formula	space group	method	average bond length from Ca to its 9 closest atoms [Å]	average bond length from Ba to its 9 closest atoms [Å]
Sr2BaCaMg2P2As2	Cm	r²SCAN	3.230	3.364